{"formula": "Ca2N (dicalcium nitride)", "sg": "R-3m", "case": "+0.75% (0001) biaxial strain", "xc": "PBEsol", "ab-plane ρ × λ [10⁻¹⁶ Ω m²]": 22.04, "bulk resistivity × MFP, c direction [10⁻¹⁶ Ω m²]": 252.2, "elastic strain energy [meV/atom]": 1.083, "mean biaxial stress (tension positive) [GPa]": 0.975}
{"formula": "cubic titanium hydride", "case": "-1% (001) biaxial strain", "xc": "AM05", "ab-plane ρ × λ [10⁻¹⁶ Ω m²]": 12.84, "bulk resistivity × MFP, c direction [10⁻¹⁶ Ω m²]": 12.76}
{"formula": "AlB2-type scandium diboride", "sg": "P6/mmm", "xc": "r2SCAN+D3(BJ)", "ab-plane ρ × λ [10⁻¹⁶ Ω m²]": 9.870, "bulk resistivity × MFP, c direction [10⁻¹⁶ Ω m²]": 12.10}
{"formula": "NiCu3", "sg": "P4/mmm", "xc": "r2SCAN", "ab-plane ρ × λ [10⁻¹⁶ Ω m²]": 6.596, "bulk resistivity × MFP, c direction [10⁻¹⁶ Ω m²]": 8.414}
{"formula": "δ′-niobium nitride", "xc": "AM05", "ab-plane ρ × λ [10⁻¹⁶ Ω m²]": 23.69, "bulk resistivity × MFP, c direction [10⁻¹⁶ Ω m²]": 15.92}
{"formula": "Ga2PSb", "sg": "R-3m", "xc": "PBEsol", "ab-plane ρ × λ [10⁻¹⁶ Ω m²]": 8.479, "bulk resistivity × MFP, c direction [10⁻¹⁶ Ω m²]": 9.572}
{"formula": "B2 CoAl", "sg": "Pm-3m", "case": "-1.5% biaxial strain in the (001) plane", "xc": "r2SCAN", "ab-plane ρ × λ [10⁻¹⁶ Ω m²]": 21.44, "bulk resistivity × MFP, c direction [10⁻¹⁶ Ω m²]": 15.31, "elastic strain energy [meV/atom]": 6.268, "mean biaxial stress (tension positive) [GPa]": -5.620}
{"formula": "Heusler LiPd2Ge", "sg": "Fm-3m", "case": "-1% [001] uniaxial strain", "xc": "PBEsol", "ab-plane ρ × λ [10⁻¹⁶ Ω m²]": 7.705, "bulk resistivity × MFP, c direction [10⁻¹⁶ Ω m²]": 8.039, "elastic strain energy [meV/atom]": -0.157, "σ_uniaxial (tensile > 0) [GPa]": 0.157}
{"formula": "fcc aluminum", "case": "(111)-plane biaxial strain: +1.6%, cell clamped out of plane", "xc": "LDA", "ab-plane ρ × λ [10⁻¹⁶ Ω m²]": 4.856, "bulk resistivity × MFP, c direction [10⁻¹⁶ Ω m²]": 5.037, "elastic strain energy [meV/atom]": 5.159, "mean biaxial stress (tension positive) [GPa]": 3.067}
{"formula": "NbMo2", "sg": "P-3m1", "xc": "LDA", "ab-plane ρ × λ [10⁻¹⁶ Ω m²]": 6.666, "bulk resistivity × MFP, c direction [10⁻¹⁶ Ω m²]": 6.364}
{"formula": "TaNbC", "sg": "P3m1", "xc": "r2SCAN", "ab-plane ρ × λ [10⁻¹⁶ Ω m²]": 25.77, "bulk resistivity × MFP, c direction [10⁻¹⁶ Ω m²]": 21.15, "VRH Poisson's ratio": 0.274, "longitudinal sound speed in the polycrystalline material [km/s]": 6.167, "transverse acoustic velocity vT in polycrystalline form [km/s]": 3.438, "elastic Debye temperature θD [K]": 473.4}
{"formula": "1T-palladium ditelluride", "xc": "r2SCAN", "ab-plane ρ × λ [10⁻¹⁶ Ω m²]": 13.72, "bulk resistivity × MFP, c direction [10⁻¹⁶ Ω m²]": 15.36}
{"formula": "V2WCN2", "sg": "P3m1", "xc": "PBEsol", "ab-plane ρ × λ [10⁻¹⁶ Ω m²]": 22.87, "bulk resistivity × MFP, c direction [10⁻¹⁶ Ω m²]": 62.19, "VRH Poisson's ratio": 0.204, "longitudinal sound speed in the polycrystalline material [km/s]": 8.531, "transverse acoustic velocity vT in polycrystalline form [km/s]": 5.200, "elastic Debye temperature θD [K]": 819.2}
{"formula": "AlB2-type vanadium diboride", "xc": "r2SCAN", "ab-plane ρ × λ [10⁻¹⁶ Ω m²]": 7.874, "bulk resistivity × MFP, c direction [10⁻¹⁶ Ω m²]": 6.157}
{"formula": "Cu", "sg": "Fm-3m", "case": "-1.6% biaxial strain in the (001) plane", "xc": "r2SCAN", "ab-plane ρ × λ [10⁻¹⁶ Ω m²]": 6.558, "bulk resistivity × MFP, c direction [10⁻¹⁶ Ω m²]": 6.437, "elastic strain energy [meV/atom]": 2.727, "mean biaxial stress (tension positive) [GPa]": -2.598}
{"formula": "bct indium", "case": "at 1.5 gigapascals", "xc": "AM05", "ab-plane ρ × λ [10⁻¹⁶ Ω m²]": 6.430, "bulk resistivity × MFP, c direction [10⁻¹⁶ Ω m²]": 7.340}